Compound & Symmetry & Case & Method & Result \\
\hline
CrSeTe & P3m1 & - & PBEsol+DMFT & largest persistent d-electron local moment in the paramagnet 2.950 Bohr magnetons; instantaneous d-shell moment (maximum over sites) 3.260 Bohr magnetons \\
tetragonal SrHfPdAs2 & I-4m2, no. 119 & - & PBEsol+DMFT & largest persistent d-electron local moment in the paramagnet 0.021 Bohr magnetons; instantaneous d-shell moment (maximum over sites) 0.730 Bohr magnetons \\
orthorhombic ZrTi2Si6 & C222, no. 21 & - & PBEsol+DMFT & largest persistent d-electron local moment in the paramagnet 0.100 Bohr magnetons; instantaneous d-shell moment (maximum over sites) 1.627 Bohr magnetons; quasiparticle mass renormalisation 1.072 \\
L12 FePd3 & Pm-3m, no. 221 & +4.5% (110) biaxial strain & PBEsol+DMFT & largest persistent d-electron local moment in the paramagnet 3.043 Bohr magnetons; instantaneous d-shell moment (maximum over sites) 3.134 Bohr magnetons \\
monoclinic NbAl5 & Cm, no. 8 & - & PBEsol+DMFT & largest persistent d-electron local moment in the paramagnet 0.000 Bohr magnetons; instantaneous d-shell moment (maximum over sites) 1.736 Bohr magnetons; quasiparticle mass renormalisation 1.043 \\
hexagonal ordered W0.75Mo0.25Se2 & P-6m2, no. 187 & -2.4% (0001) biaxial strain & PBEsol+DMFT & largest persistent d-electron local moment in the paramagnet 0.076 Bohr magnetons; instantaneous d-shell moment (maximum over sites) 1.748 Bohr magnetons \\
tetragonal ordered Zr0.5Ti0.5N & P4/mmm, no. 123 & - & PBEsol+DMFT & largest persistent d-electron local moment in the paramagnet 0.146 Bohr magnetons; instantaneous d-shell moment (maximum over sites) 1.451 Bohr magnetons; quasiparticle mass renormalisation 1.191 \\
tetragonal YTiN & P4/nmm, no. 129 & - & PBEsol+DMFT & largest persistent d-electron local moment in the paramagnet 0.244 Bohr magnetons; instantaneous d-shell moment (maximum over sites) 1.585 Bohr magnetons; quasiparticle mass renormalisation 1.223 \\
Ti4RhAg & P4/mmm & - & PBEsol+DMFT & largest persistent d-electron local moment in the paramagnet 0.104 Bohr magnetons; instantaneous d-shell moment (maximum over sites) 1.678 Bohr magnetons; quasiparticle mass renormalisation 1.157 \\
3R-NbSe2 & R3m & -0.5% biaxial strain in the (0001) plane & PBEsol+DMFT & largest persistent d-electron local moment in the paramagnet 0.269 Bohr magnetons; instantaneous d-shell moment (maximum over sites) 1.712 Bohr magnetons; quasiparticle mass renormalisation 1.193 \\
Re2CoSn3 & Cmmm & - & PBEsol+DMFT & largest persistent d-electron local moment in the paramagnet 0.404 Bohr magnetons; instantaneous d-shell moment (maximum over sites) 1.426 Bohr magnetons; quasiparticle mass renormalisation 1.314 \\
tetragonal FeCuP & P4/nmm, no. 129 & - & PBEsol+DMFT & largest persistent d-electron local moment in the paramagnet 0.210 Bohr magnetons; instantaneous d-shell moment (maximum over sites) 1.661 Bohr magnetons; quasiparticle mass renormalisation 1.338 \\
cubic Co2FeAl & Fm-3m, no. 225 & uniaxial strain ε = -1.2% along [001] & PBEsol+DMFT & largest persistent d-electron local moment in the paramagnet 2.543 Bohr magnetons; instantaneous d-shell moment (maximum over sites) 2.761 Bohr magnetons \\
Ta2SnVS8 & Pmm2 & - & PBEsol+DMFT & largest persistent d-electron local moment in the paramagnet 1.135 Bohr magnetons; instantaneous d-shell moment (maximum over sites) 2.059 Bohr magnetons; quasiparticle mass renormalisation 1.814 \\
Cr3Si-type Mo3Pt & - & - & PBEsol+DMFT & largest persistent d-electron local moment in the paramagnet 0.140 Bohr magnetons; instantaneous d-shell moment (maximum over sites) 1.774 Bohr magnetons; quasiparticle mass renormalisation 1.116 \\
tetragonal Nb3C2 & P4/mbm, no. 127 & - & PBEsol+DMFT & largest persistent d-electron local moment in the paramagnet 0.100 Bohr magnetons; instantaneous d-shell moment (maximum over sites) 1.682 Bohr magnetons; quasiparticle mass renormalisation 1.071 \\
orthorhombic Co3Al2Ge2 & Immm, no. 71 & - & PBEsol+DMFT & largest persistent d-electron local moment in the paramagnet 0.196 Bohr magnetons; instantaneous d-shell moment (maximum over sites) 1.345 Bohr magnetons; quasiparticle mass renormalisation 1.323 \\
VCo3Se4 & P-43m & - & PBEsol+DMFT & largest persistent d-electron local moment in the paramagnet 0.534 Bohr magnetons; instantaneous d-shell moment (maximum over sites) 1.837 Bohr magnetons \\
hexagonal Mo3Rh2Co & P-6m2, no. 187 & 2 GPa & PBEsol+DMFT & largest persistent d-electron local moment in the paramagnet 0.390 Bohr magnetons; instantaneous d-shell moment (maximum over sites) 1.779 Bohr magnetons; quasiparticle mass renormalisation 1.344 \\
rhombohedral Nb2Mn3Sn & R-3m, no. 166 & in the unit cell of Nb2Mn3Ge & PBEsol+DMFT & largest persistent d-electron local moment in the paramagnet 1.342 Bohr magnetons; instantaneous d-shell moment (maximum over sites) 2.365 Bohr magnetons; quasiparticle mass renormalisation 2.841 \\
hexagonal MnAu5 & P-62m, no. 189 & +2.25% shear deformation between [0001] and [1-100] & PBEsol+DMFT & largest persistent d-electron local moment in the paramagnet 3.946 Bohr magnetons; instantaneous d-shell moment (maximum over sites) 4.022 Bohr magnetons \\
orthorhombic TiNiGe & Pnma, no. 62 & -0.75% (001) biaxial strain & PBEsol+DMFT & largest persistent d-electron local moment in the paramagnet 0.075 Bohr magnetons; instantaneous d-shell moment (maximum over sites) 1.627 Bohr magnetons; quasiparticle mass renormalisation 1.221 \\
LaRu2Zn2C & P4/mmm & - & PBEsol+DMFT & largest persistent d-electron local moment in the paramagnet 0.083 Bohr magnetons; instantaneous d-shell moment (maximum over sites) 1.469 Bohr magnetons; quasiparticle mass renormalisation 1.085 \\
orthorhombic HfTi2N2 & Immm, no. 71 & 7.5 GPa & PBEsol+DMFT & largest persistent d-electron local moment in the paramagnet 0.072 Bohr magnetons; instantaneous d-shell moment (maximum over sites) 1.503 Bohr magnetons; quasiparticle mass renormalisation 1.134 \\